crystal, space group, theory, remark, energy of mixing from Ga2S3 and Ga2Te3 in the Cc structure [meV/atom]
Ga2Te2S, Cc, DFT-PBE, doubtful: the cell and its end members may not have kept one structure, 26.68